Computed values

* Cr<sub>16</sub>O<sub>23</sub> (No. 5): r2SCAN+U B<sub>0</sub> 215 GPa
* InCd<sub>2</sub>CuSe<sub>4</sub> (No. 121): r2SCAN+rVV10 B<sub>0</sub> 59 GPa
* BiGa<sub>4</sub>Cu<sub>2</sub> (No. 139): GGA-PBEsol B<sub>0</sub> 77 GPa
* Ir<sub>2</sub>RhNi<sub>2</sub> (No. 63): r²SCAN B<sub>0</sub> 274 GPa
* NaCuAl2Te4 (I-42m): r2SCAN+rVV10 B<sub>0</sub> 44 GPa
* divanadium pentoxide (No. 11): r2SCAN+U+rVV10 B<sub>0</sub> 53 GPa [observed: V2O5 (Pmmn): bulk modulus 50 GPa]
* Sc2Cd2O (Fd-3m): r2SCAN+rVV10 B<sub>0</sub> 85 GPa
* PbNaAt<sub>3</sub> (No. 44): r2SCAN+rVV10 B<sub>0</sub> 15 GPa
* ScGaO3 (P63cm): r²SCAN B<sub>0</sub> 198 GPa
* Os<sub>3</sub>Tc<sub>2</sub>C (No. 194): r²SCAN B<sub>0</sub> 375 GPa
* CrNiO<sub>2</sub> (No. 12): r²SCAN B<sub>0</sub> 171 GPa
* Mn<sub>4</sub>CdS<sub>5</sub> (No. 87): r²SCAN B<sub>0</sub> 84 GPa
* NiPaC<sub>2</sub> (No. 129): r²SCAN B<sub>0</sub> 241 GPa
* nickel(II) dichromate (No. 14): r2SCAN+U B<sub>0</sub> 27 GPa
* Mn2GeN3 (Cmc21): r²SCAN B<sub>0</sub> 157 GPa
* Nb<sub>3</sub>Bi<sub>2</sub>Te<sub>5</sub> (No. 1): r2SCAN+rVV10 B<sub>0</sub> 34 GPa
* ordered In<sub>0.25</sub>Ga<sub>0.75</sub>Se (No. 62): r2SCAN+rVV10 B<sub>0</sub> 28 GPa
* Al<sub>2</sub>MgSc (No. 156): r2SCAN+rVV10 B<sub>0</sub> 76 GPa
* PdSeS (No. 9): r2SCAN+rVV10 B<sub>0</sub> 63 GPa
* Zn<sub>3</sub>Ag<sub>6</sub>Cu<sub>2</sub>Si<sub>2</sub> (No. 215): r²SCAN B<sub>0</sub> 110 GPa
* foordite (tin niobate): r²SCAN B<sub>0</sub> 112 GPa
* calcium silicon nitride (No. 122): r²SCAN B<sub>0</sub> 150 GPa
* Hg<sub>3</sub>Na (No. 194): r²SCAN B<sub>0</sub> 26 GPa
* Zr4Ti4Re (R3): r²SCAN B<sub>0</sub> 108 GPa
* HfMnCo4Al2 (P4/mmm): r²SCAN B<sub>0</sub> 186 GPa
* ordered WSe<sub>0.5</sub>S<sub>1.5</sub> (No. 187): r2SCAN+D4 B<sub>0</sub> 53 GPa
* In<sub>27</sub>Rb<sub>8</sub>Sb<sub>19</sub> (No. 81): r2SCAN+rVV10 B<sub>0</sub> 38 GPa
* Be<sub>6</sub>Cu (No. 148): r²SCAN B<sub>0</sub> 135 GPa
* Al<sub>2</sub>NiMn (No. 123): r²SCAN B<sub>0</sub> 111 GPa
* Ti<sub>5</sub>C<sub>4</sub>O (No. 87): r²SCAN B<sub>0</sub> 256 GPa
* mitrofanovite Pt<sub>3</sub>Te<sub>4</sub>: r2SCAN+rVV10 B<sub>0</sub> 65 GPa
* nevskite (BiSe) (P-3m1): r2SCAN+rVV10 B<sub>0</sub> 36 GPa